First-principles data

Task: estimate the RPBE//rev-vdW-DF2 result for HCN adsorbed on Si-terminated NbSi₂(101̄2) precovered with 3.9 Cl per nm² (A = 1.53 nm²) (remark: the same calculation in rev-vdW-DF2 missed its lab check on clean surfaces).
Answer: adsorption energy (negative if bound) -1.49 eV and change in adsorption energy from the clean surface (positive if weaker) -0.13 eV

Task: estimate the optB88-vdW//rev-vdW-DF2 result for HI adsorbed on CH₂CHCHCH₂-precovered Mo(110) with 1.8 CH₂CHCHCH₂ per nm² (A = 1.12 nm²) (remark: the same calculation in rev-vdW-DF2 missed its lab check on clean surfaces; the layer has a lower arrangement that the search missed).
Answer: adsorption energy (negative if bound) -0.84 eV

Task: estimate the ωB97M-V//r2SCAN+rVV10 result for EtOH adsorbed on bare amorphous Al2O3 (adsorbed as the whole molecule, 0.90 per square nanometre) (remark: not checked against measurements; one small patch, and a learned potential made the glass; at best metastable, as a reacted form is lower in r2SCAN+rVV10).
Answer: adsorption energy (negative if bound) -1.56 eV

Q: What does r2SCAN+rVV10 give for O₂ adsorbed on zinc-blende ZnS(110) with a H₂S layer of one per top Zn, 1/3 split into SH and H (adsorbed as the whole molecule, 0.82 per square nanometre) (remark: not checked against measurements; at best metastable, as a reacted form is lower in r2SCAN+rVV10)?
A: The adsorption energy (negative if bound) is -0.16 eV.

Q: What does RPBE-D3//r2SCAN+rVV10 give for O2 adsorbed on α-cristobalite SiO2(101) with 4.9 NH2 per nm² (coverage 0.61 per nm², intact) (remark: not checked against measurements; the surface is metastable, as it has a lower form)?
A: The adsorption energy (negative if bound) is -0.13 eV.

Q: What does optB88-vdW//rev-vdW-DF2 give for N₂H₄/Rh(211) (methylcyclopentadienyl precoverage 1.7 nm⁻²) (A = 1.78 nm²) (remark: the same calculation in rev-vdW-DF2 missed its lab check on clean surfaces; the layer has a lower arrangement that the search missed)?
A: The adsorption energy (negative if bound) is -1.50 eV.

Q: What does r2SCAN+rVV10 give for MoCl₅* on bixbyite In₂O₃(111) fluorinated with 3.4 bridging F per nm² (adsorbed as the whole molecule, 0.56 per square nanometre) (remark: not checked against measurements; at best metastable, as a reacted form is lower in r2SCAN+rVV10; a bond of the surface opens)?
A: The adsorption energy (negative if bound) is -2.39 eV.

Task: estimate the r2SCAN+rVV10 result for C₂H₂ adsorbed on the clean m-ZrO₂(1̄11) surface (adsorbed as the whole molecule, 0.75 per square nanometre).
Answer: adsorption energy (negative if bound) -1.10 eV

Q: What does optB88-vdW//rev-vdW-DF2 give for RuOF₄ adsorbed on NH-precovered Ru(0001) with 7.9 NH per nm² (A = 1.02 nm²) (remark: the same calculation in rev-vdW-DF2 missed its lab check on clean surfaces; the layer rearranges into a higher form than its reference, and a lower one may exist)?
A: The adsorption energy (negative if bound) is -4.38 eV and the change in adsorption energy from the clean surface (positive if weaker) is 0.31 eV.

Q: What does r2SCAN+rVV10 give for AlEt3 adsorbed on bare GaAs(110) (adsorbed as the whole molecule, 0.74 per square nanometre) (remark: this method missed its lab check; partly dissociated, with a bond stretched by over 18%; counts from the monomer, though the vapour can be largely dimers)?
A: The adsorption energy (negative if bound) is -1.60 eV.

Q: What does rev-vdW-DF2//r2SCAN+rVV10 give for Si2H6 adsorbed on bare rutile TiO2(110) (coverage 0.87 per nm², intact) (remark: not checked against measurements; depends on the slab's thickness; at best metastable, as a reacted form is lower in r2SCAN+rVV10)?
A: The adsorption energy (negative if bound) is -0.59 eV.

Q: What does RPBE-D3//r2SCAN+rVV10 give for CH4 adsorbed on bare InAs(110) (coverage 0.64 per nm², intact) (remark: the same calculation in r2SCAN+rVV10 missed its lab check)?
A: The adsorption energy (negative if bound) is -0.15 eV.

Task: estimate the rev-vdW-DF2//r2SCAN+rVV10 result for SiMe3Cl adsorbed on a free monolayer of MoSe2 (adsorbed as the whole molecule, 0.66 per square nanometre) (remark: not checked against measurements).
Answer: adsorption energy (negative if bound) -0.35 eV

Q: What does rev-vdW-DF2 give for Al/Cu-terminated θ-CuAl₂(101) with adsorbed cyclo[CH₂CH₂CH₂CH₂CH₂] (remark: this method missed its lab check)?
A: The adsorption energy (negative if bound) is -0.38 eV and the formation energy (against CH4(g) and H2(g)) is 3.08 eV.

Task: estimate the optB88-vdW//rev-vdW-DF2 result for SiH3N(CH3)2 adsorbed on Ru/Si-terminated CsCl-type RuSi(110) precovered with 6.2 CO per nm² (0.97 nm² cell) (remark: the same calculation in rev-vdW-DF2 missed its lab check on clean surfaces; the surface itself rearranges; an adsorbed state may be short-lived).
Answer: adsorption energy (negative if bound) -1.38 eV

Task: estimate the RPBE-D3//r2SCAN+rVV10 result for SiH2(NHtBu)2 adsorbed on fluorinated rutile SnO2(110), with 4.7 terminal F and 4.7 bridging F per nm² (adsorbed as the whole molecule, 0.58 per square nanometre) (remark: not checked against measurements; the gap nearly closes, so it's sensitive to the cell and method; depends on the slab's thickness; at best metastable, as a reacted form is lower in r2SCAN+rVV10).
Answer: adsorption energy (negative if bound) -1.62 eV

Q: What does r2SCAN+rVV10//rev-vdW-DF2 give for the Al(CH₃)₃/Al₃Sc(111) adsorption system (Al/Sc-terminated, 8.6 CH₃/nm² preadsorbed) (A = 1.16 nm²) (remark: the same calculation in rev-vdW-DF2 missed its lab check on clean surfaces)?
A: The adsorption energy (negative if bound) is -0.64 eV.

Task: estimate the rev-vdW-DF2 result for I adsorbed on the Al/Ir-terminated (110) surface of IrAl with 7.8 preadsorbed Cl atoms per nm² (A = 1.02 nm²) (remark: this method missed its lab check on clean surfaces; the layer rearranges into a higher form than its reference, and a lower one may exist).
Answer: adsorption energy (negative if bound) -1.37 eV and change in adsorption energy from the clean surface (positive if weaker) 1.56 eV

Task: estimate the optB88-vdW//rev-vdW-DF2 result for HI adsorbed on CH₂CHCH₂-precovered Ir(111) with 2.9 CH₂CHCH₂ per nm² (A = 1.03 nm²) (remark: the same calculation in rev-vdW-DF2 missed its lab check on clean surfaces; an adsorbed state may be short-lived).
Answer: adsorption energy (negative if bound) -0.72 eV and change in adsorption energy from the clean surface (positive if weaker) -0.02 eV

Task: estimate the optB88-vdW//rev-vdW-DF2 result for SiH₃CH₃* on Si-terminated CoSi₂(111) at a preadsorbed Cp coverage of 4.0 nm⁻² (A = 1.49 nm²) (remark: the same calculation in rev-vdW-DF2 missed its lab check on clean surfaces; the layer has a lower arrangement that the search missed).
Answer: adsorption energy (negative if bound) -0.46 eV

Q: What does r2SCAN+rVV10//rev-vdW-DF2 give for WOCl₄ adsorbed on Si-terminated tetragonal WSi₂(112) precovered with 4.8 CH₃ per nm² (A = 1.24 nm²) (remark: the same calculation in rev-vdW-DF2 missed its lab check on clean surfaces; includes a transfer of charge that depends on the cell, and is probably overstated)?
A: The adsorption energy (negative if bound) is -0.86 eV.

Task: estimate the RPBE//rev-vdW-DF2 result for C₂H₄ on the (001) face of Al/Cu-terminated η2-CuAl in the b < c < a setting (remark: the same calculation in rev-vdW-DF2 missed its lab check).
Answer: adsorption energy (negative if bound) -0.81 eV and formation energy (against CH4(g) and H2(g)) 1.61 eV

Q: What does HSE06-D3//r2SCAN+rVV10 give for PH₃ adsorbed on bare 4H-SiC(112̄0) (adsorbed as the whole molecule, 0.93 per square nanometre) (remark: the same calculation in r2SCAN+rVV10 missed its lab check; at best metastable, as a reacted form is lower in r2SCAN+rVV10)?
A: The adsorption energy (negative if bound) is -1.58 eV.

Task: estimate the RPBE-D3//r2SCAN+rVV10 result for HCOOH(ads) on bare β-phase Si₃N₄(0001) (adsorbed as the whole molecule, 0.67 per square nanometre) (remark: not checked against measurements; the surface is metastable, as it has a lower form; at best metastable, as a reacted form is lower in r2SCAN+rVV10).
Answer: adsorption energy (negative if bound) -2.21 eV